Calculated properties

We ran HSE06 hybrid DFT on NiO (nickel(II) oxide) (No. 166) and found that its hole effective mass (harmonic mean over directions) is 0.893 m0 and its highest spin moment of any atom is 1.667 Bohr magnetons. Experiment gives it an ordered moment of 1.8 μB (NaCl type, rhombohedrally distorted, for Ni). Experiment gives NiO (rocksalt, Fm-3m) a hole mass of 6 m_e.
When BeAs2 (No. 14) (pressurized to 5 GPa) is calculated with GAM, the hole effective mass (harmonic mean over directions) is 0.313 m0.
We ran MS-PBEl on Cs2ScI5 (No. 123) (uniaxial strain ε = -0.75% along [001]) (remark: doubtful) and found that its hole effective mass (harmonic mean over directions) is 1.244 m0.
When InGaS3 (No. 36) (-1.2% isotropic strain within the (010) plane) is calculated with r2SCAN+rVV10, the hole effective mass (harmonic mean over directions) is 0.811 m0.